Within LC-ωPBE-D3(BJ)/SMD//B3LYP-D4, the aqueous oxidation of the Si-Si bond of Si(SiH3)F2-SiH3 (a cluster model of silicon) by HO2⁻ (3 further explicit waters, etchant at 1 mol/L, multistep oxidation) (remark: this method missed its lab check) is found to have a largest free energy barrier at 25 °C measured from the reactants or any preceding minimum of 44.4 kJ/mol and a log10 of the per-bond transition state theory rate in s⁻¹ at 25 °C in 1 M etchant of 5.0. Within ωB97M-V/SMD//B3LYP-D4, ethylenediamine-assisted hydrolysis of the Si–N bond in the silicon nitride cluster model Si(NHSiH<sub>3</sub>)<sub>2</sub>F-NHSiH<sub>3</sub> in aqueous solution (3 further explicit waters, etchant at 1 mol/L, a second alternative to the lowest path found, associative path) (remark: this method missed its lab check; ωB97M-V's Si-N barriers are far below those from measured etch rates) is found to have a largest free energy barrier at 25 °C measured from the reactants or any preceding minimum of 46.0 kJ/mol. the aqueous cleavage of the Si-N bond of Si(OH)2-NH in the ring Si(OH)2NH(SiH2NH) (a cluster model of silicon nitride) by H3PO4 (3 further explicit waters, etchant at 1 mol/L, an alternative to the lowest path found, associative path) was studied in ωB97M-V/SMD//B3LYP-D4 (remark: this method missed its lab check; rough, as a constrained structure stands in for a saddle; ωB97M-V's Si-N barriers are far below those from measured etch rates), where its largest free energy barrier at 25 °C measured from the reactants or any preceding minimum equals 14.2 kJ/mol. Within ωB97M-V/C-PCM//B3LYP-D4, Ge–Si bond cleavage in GeH<sub>2</sub>(SiH<sub>3</sub>)-SiH<sub>3</sub> (a cluster model of SiGe) by HF<sub>2</sub>⁻ in aqueous solution (3 further explicit waters, etchant at 1 mol/L, direct path with no adduct) (remark: this method missed its lab check; ωB97M-V's barriers for Ge and SiGe are far above those from measured etch rates) is found to have a largest free energy barrier at 25 °C measured from the reactants or any preceding minimum of 167.9 kJ/mol and a log10 of the per-bond transition state theory rate in s⁻¹ at 25 °C in 1 M etchant of -16.6. Si–Sn bond cleavage in Si(OH)<sub>3</sub>-SnH<sub>3</sub> (a cluster model of SiGeSn) by OH⁻ in aqueous solution (3 further explicit waters, etchant at 1 mol/L, associative path) was studied in r2SCAN-D4/SMD//B3LYP-D4 (remark: this method missed its lab check), where its largest free energy barrier at 25 °C measured from the reactants or any preceding minimum equals 53.5 kJ/mol and its log10 of the per-bond transition state theory rate in s⁻¹ at 25 °C in 1 M etchant equals 3.4. Within ωB97M-V/C-PCM//B3LYP-D4, the aqueous-phase hydrolysis of the Si-N linkage by H<sub>3</sub>O⁺ in the Si(NH<sub>2</sub>)<sub>3</sub>-N(CH<sub>3</sub>)<sub>2</sub> cluster representing SiCN (3 further explicit waters, etchant at 1 mol/L, an alternative to the lowest path found, associative path) (remark: this method missed its lab check; ωB97M-V's Si-N barriers are far below those from measured etch rates) is found to have a largest free energy barrier at 25 °C measured from the reactants or any preceding minimum of 38.5 kJ/mol. Within ωB97M-V/C-PCM//B3LYP-D4, Si–O bond cleavage in Si(OH)<sub>3</sub>-OSiH<sub>3</sub> (a cluster model of SiO<sub>2</sub>) by OH⁻ in aqueous solution (3 further explicit waters, etchant at 1 mol/L, associative path) (remark: this method missed its lab check) is found to have a largest free energy barrier at 25 °C measured from the reactants or any preceding minimum of 52.2 kJ/mol and a log10 of the per-bond transition state theory rate in s⁻¹ at 25 °C in 1 M etchant of 3.7. Within DLPNO-CCSD(T)/CBS//B3LYP-D4 plus ωB97M-V/SMD solvation, the reaction SiF<sub>3</sub>-OSiH<sub>3</sub> + HO<sub>2</sub>⁻ (aq, Si-O cleavage, anion O-O bond kept, SiO<sub>2</sub> cluster model) (3 further explicit waters, etchant at 1 mol/L, an alternative to the lowest path found, associative path) (remark: this method missed its lab check; rough, as a constrained structure stands in for a saddle) is found to have a largest free energy barrier at 25 °C measured from the reactants or any preceding minimum of 76.7 kJ/mol. Within ωB97M-V/C-PCM//B3LYP-D4, the aqueous cleavage of the Si-Si bond of SiH-Si under the dimer of a nine-atom cage cut from Si(100) and capped with H (a cluster model of silicon) by HF (3 further explicit waters, etchant at 1 mol/L, direct path with no adduct) (remark: this method missed its lab check; rough, as its top isn't a saddle) is found to have a largest free energy barrier at 25 °C measured from the reactants or any preceding minimum of 130.3 kJ/mol and a log10 of the per-bond transition state theory rate in s⁻¹ at 25 °C in 1 M etchant of -10.0. the aqueous cleavage of the Ta-N bond of TaO(OH)2-NHTaO(OH)2 (a cluster model of the oxidised surface of a nitride of Ta) by HF (3 further explicit waters, etchant at 1 mol/L, a path on which the metal first binds the new group) was studied in PBE0-D3(BJ)/SMD//B3LYP-D4 (remark: this method missed its lab check; B3LYP-D4 and ωB97M-V disagree, so the saddle may be misplaced; a lower path may exist; the metal has fewer neighbors than in many solids, so may react far more easily than its film; the metal may hold too few waters; ωB97M-V's barriers on metals are below measured ones; forms with a further bridge, which can be much lower, were left out), where its largest free energy barrier at 25 °C measured from the reactants or any preceding minimum equals 130.7 kJ/mol and its log10 of the per-bond transition state theory rate in s⁻¹ at 25 °C in 1 M etchant equals -10.1. Within ωB97M-V/C-PCM//B3LYP-D4, Ta–O bond cleavage in TaO(OH)<sub>2</sub>-OTaO(OH)<sub>2</sub> (a cluster model of Ta<sub>2</sub>O<sub>5</sub>) by OH⁻ in aqueous solution (3 further explicit waters, etchant at 1 mol/L, hydrolysis) (remark: this method missed its lab check; the metal has fewer neighbors than in many solids, so may react far more easily than its film; the metal may hold too few waters; ωB97M-V's barriers on metals are below measured ones; forms with a further bridge, which can be much lower, were left out) is found to have a largest free energy barrier at 25 °C measured from the reactants or any preceding minimum of 98.2 kJ/mol and a log10 of the per-bond transition state theory rate in s⁻¹ at 25 °C in 1 M etchant of -4.4. Ga–Sb bond cleavage in Ga(OH)<sub>2</sub>(H<sub>2</sub>O)-SbH<sub>2</sub> (a cluster model of GaSb) by OH⁻ in aqueous solution (3 further explicit waters, etchant at 1 mol/L, hydrolysis) was studied in PBE0-D3(BJ)/SMD//B3LYP-D4 (remark: this method missed its lab check; the metal has fewer neighbors than in many solids, so may react far more easily than its film; the metal may hold too few waters; ωB97M-V's barriers on metals are below measured ones), where its largest free energy barrier at 25 °C measured from the reactants or any preceding minimum equals 75.5 kJ/mol and its log10 of the per-bond transition state theory rate in s⁻¹ at 25 °C in 1 M etchant equals -0.4.